First-principles data

According to HSE06 on r2SCAN+rVV10 geometries, La-doped antipolar orthorhombic Pbca Hf₀.₅Zr₀.₅O₂ with 6.25% La on the cation sites and 1.56% charge-compensating O vacancies on the O sites (unstressed, disorder represented by a single Hf₁₅Zr₁₅La₂O₆₃ quasirandom cell) (remark: not checked against measurements) has a calculated energy gap (counting any defect levels) of 5.13 eV.

According to HSE06, polar orthorhombic (Pca21) ZrO₂ with Te on 6.25% of the cation sites (unstressed, disorder represented by a single Zr₃₀Te₂O₆₄ quasirandom cell) (remark: not checked against measurements) has a calculated energy gap (counting any defect levels) of 4.48 eV.